DFT results

Ca2PtSe [R-3m]; DFT (PBEsol); atomic volume: 25 Å³/atom
Bi2OS2 [P4/nmm], +3% (110) biaxial strain; rVV10; lowest q = 0 optical phonon frequency ν_opt (minus sign if imaginary): -90.40 cm-1
KLiCdO2 [P3m1]; r²SCAN+D4 (remark: doubtful: it includes the strain energy of another functional's geometry); formation energy per atom: -1.5 eV per atom
Cd4SSe2Te [Pmm2]; r2SCAN meta-GGA (remark: without LO-TO splitting); highest Γ-point phonon frequency: 250 cm-1
YFe2Ga2C [P4/mmm]; HSE06 hybrid DFT (remark: without LO-TO splitting); highest Γ-point phonon frequency: 555 cm-1
Be5Zr [P6/mmm]; HISS; atomic volume: 10 Å³/atom
Ta2MoNi [P4/mmm]; HSE06 hybrid DFT; computed band gap: 0.0 eV
BaLuO6I [P312], +1% (0001) biaxial strain; HSE06 hybrid DFT; computed band gap: 4.2 eV